{"compound": "Li19Cu2Zn3Si8", "space_group": "P-4", "system": "wavelength: 633, thickness: 10", "method": "PBEsol, from the optical spectrum", "plasma frequency ω_p of the free electrons [eV]": 4.62}
{"compound": "LiZrSe2", "space_group": "P-3m1", "method": "r²SCAN, from the optical spectrum", "plasma frequency ω_p of the free electrons [eV]": 4.01}
{"compound": "Ni2Ir2Pt", "space_group": "I4/mmm", "system": "wavelength: 633, thickness: 10", "method": "PBEsol, from the optical spectrum", "plasma frequency ω_p of the free electrons [eV]": 5.90}
{"compound": "TmH2", "space_group": "Fm-3m", "method": "r²SCAN, from the optical spectrum", "plasma frequency ω_p of the free electrons [eV]": 5.11}
{"compound": "Ag6Al7O12", "space_group": "P-31m", "method": "r²SCAN, from the optical spectrum", "plasma frequency ω_p of the free electrons [eV]": 2.68}
{"compound": "Na3SnBi2", "space_group": "Imma", "method": "r²SCAN+rVV10, from the optical spectrum", "plasma frequency ω_p of the free electrons [eV]": 2.90}
{"compound": "CaNi8F24", "space_group": "Pm-3", "system": "wavelength: 555, thickness: 200", "method": "r²SCAN, from the optical spectrum", "plasma frequency ω_p of the free electrons [eV]": 2.28}
{"compound": "Mg5In2Ga", "space_group": "I4/mcm", "method": "r²SCAN, from the optical spectrum", "plasma frequency ω_p of the free electrons [eV]": 5.64}
{"compound": "NbNCl", "space_group": "Pmmn", "method": "r²SCAN, from the optical spectrum", "plasma frequency ω_p of the free electrons [eV]": 3.63}
{"compound": "Sr3BiF4", "space_group": "P4/mmm", "method": "r²SCAN, from the optical spectrum", "plasma frequency ω_p of the free electrons [eV]": 3.66}
{"compound": "Ni2RhIr2", "space_group": "C2/m", "method": "r²SCAN+rVV10, from the optical spectrum", "plasma frequency ω_p of the free electrons [eV]": 4.61}
{"compound": "RbBa3Ca12Nb16O48", "space_group": "Pm", "method": "r²SCAN, from the optical spectrum", "plasma frequency ω_p of the free electrons [eV]": 3.73}
{"compound": "Y2Mn3Fe", "space_group": "R-3m", "system": "wavelength: 633, thickness: 10", "method": "r²SCAN, from the optical spectrum", "plasma frequency ω_p of the free electrons [eV]": 1.64}
{"compound": "La4Al3", "space_group": "I4/mmm", "method": "r²SCAN, from the optical spectrum", "plasma frequency ω_p of the free electrons [eV]": 2.60}
{"compound": "Ge5Te6Cl8", "space_group": "P-3", "method": "r²SCAN+rVV10, from the optical spectrum", "plasma frequency ω_p of the free electrons [eV]": 2.73}
{"compound": "GeTe2 (germanium ditelluride)", "space_group": "P-3m1", "system": "wavelength: 1240, thickness: 10", "method": "r²SCAN, from the optical spectrum", "plasma frequency ω_p of the free electrons [eV]": 8.26}